Compound & Symmetry & Case & Theory & Remark & Result \\
\hline
tetragonal In8Hf5Y & P4/mbm, #127 & long dopant–dopant distance & DFT (PBEsol) & - & density of states N(E) averaged over approximately EF ± 0.4 eV 0.642 states/eV per atom \\
HfMoN & P4/nmm & - & DFT (LDA) & - & density of states N(E) averaged over approximately EF ± 0.4 eV 0.426 states/eV per atom \\
orthorhombic Cu3SbS4 & Pmn2_1, #31 & - & MS-PBEl & - & density of states N(E) averaged over approximately EF ± 0.4 eV 0.212 states/eV per atom \\
monoclinic FeSc2SiGe & C2/m, #12 & - & HSE12s & - & density of states N(E) averaged over approximately EF ± 0.4 eV 0.372 states/eV per atom \\
Nb2WMoSe8 & P-6m2 & Bi substituting for Nb, 1 in 6 & rVV10 & - & density of states N(E) averaged over approximately EF ± 0.4 eV 0.374 states/eV per atom \\
rhombohedral BiCoLa3 & R-3m, #166 & - & hybrid DFT (HSE06) & - & density of states N(E) averaged over approximately EF ± 0.4 eV 0.729 states/eV per atom \\
tetragonal RhCoTi4 & P4/mmm, #123 & - & DFT (LDA) & - & density of states N(E) averaged over approximately EF ± 0.4 eV 0.880 states/eV per atom \\
Co3AuSb12 & R-3 & - & SCAN+rVV10 & - & density of states N(E) averaged over approximately EF ± 0.4 eV 0.429 states/eV per atom \\
Au8CuIn2 & Immm & neutral Au-on-In antisite, 33-atom cell & DFT (PBEsol) & - & density of states N(E) averaged over approximately EF ± 0.4 eV 0.313 states/eV per atom \\
TaNb2WSe8 & Imm2 & neutral Se vacancy (site 2 of 4), 24-atom cell & HSE12s & doubtful: the cell's symmetry or starting geometry may have kept it from a lower structure & density of states N(E) averaged over approximately EF ± 0.4 eV 0.327 states/eV per atom \\
TaNbC2 & P-6m2 & B substituting for C (next to 3 Nb and 2 Ta), 1 in 16 & r²SCAN+SOC & doubtful & density of states N(E) averaged over approximately EF ± 0.4 eV 0.359 states/eV per atom \\
hexagonal AlY6Te2 & P-62m, #189 & - & DFT (r2SCAN) & - & density of states N(E) averaged over approximately EF ± 0.4 eV 1.201 states/eV per atom \\
orthorhombic Au3Nb13 & Pmmm, #47 & neutral interstitial C atom, cell size N_atoms = 32 & DFT (r2SCAN) & doubtful & density of states N(E) averaged over approximately EF ± 0.4 eV 0.926 states/eV per atom \\
tetragonal SnTa3 & P4/mmm, #123 & Bi-on-Sn substitution, 1 out of 8 & hybrid DFT (HSE06) & - & density of states N(E) averaged over approximately EF ± 0.4 eV 0.566 states/eV per atom \\
hexagonal Ru2ZrBa3O9 & P6_3/mmc, #194 & W-on-Ru substitution, 1 out of 4 & DFT (PBEsol) & - & density of states N(E) averaged over approximately EF ± 0.4 eV 0.348 states/eV per atom \\
Ag3BiTe4 & Pmn21 & - & hybrid DFT (HSE06) & - & density of states N(E) averaged over approximately EF ± 0.4 eV 0.411 states/eV per atom \\
monoclinic Bi2Cu2LaS2O4 & C2/m, #12 & Cl-on-S substitution, 1 out of 8 & DFT (LDA) & - & density of states N(E) averaged over approximately EF ± 0.4 eV 0.283 states/eV per atom \\
Cr3Si-type AlNb3 & - & Cd-on-Al substitution, 12.5% Cd doping & DFT (r2SCAN) & - & density of states N(E) averaged over approximately EF ± 0.4 eV 1.171 states/eV per atom \\
tetragonal TiZr3HfN5 & I4mm, #107 & F-on-N substitution (next to 4 Hf and 2 Zr), 1 out of 25 & DFT (r2SCAN) & - & density of states N(E) averaged over approximately EF ± 0.4 eV 0.369 states/eV per atom \\
211 MAX phase AlNb2C & - & Sn-on-Al substitution, 12.5% Sn doping & hybrid DFT (HSE06) & - & density of states N(E) averaged over approximately EF ± 0.4 eV 0.288 states/eV per atom \\
tetragonal Ni4Ir3 & I4/mmm, #139 & Rh-on-Ir substitution (next to 8 Ir and 4 Ni), 1 out of 15 & hybrid DFT (HSE06) & - & density of states N(E) averaged over approximately EF ± 0.4 eV 0.793 states/eV per atom \\
Au6Ag5In & Immm & - & DFT (PBEsol) & - & density of states N(E) averaged over approximately EF ± 0.4 eV 0.282 states/eV per atom; arithmetic mean of the Voigt and Reuss shear moduli 26.92 GPa; E_Hill 75.92 GPa; Poisson's ratio (Voigt–Reuss–Hill average) 0.410; longitudinal sound velocity vl (polycrystalline) 3.446 km s⁻¹; speed of sound (shear waves, polycrystal) 1.347 km s⁻¹ \\
cubic Rh7Lu4Ge6 & Im-3m, #229 & neutral interstitial Rh, cell size N_atoms = 34 & hybrid DFT (HSE06) & - & density of states N(E) averaged over approximately EF ± 0.4 eV 0.329 states/eV per atom \\
rhombohedral WTa2HfC4 & R3m, #160 & - & DFT (PBEsol) & - & density of states N(E) averaged over approximately EF ± 0.4 eV 0.306 states/eV per atom \\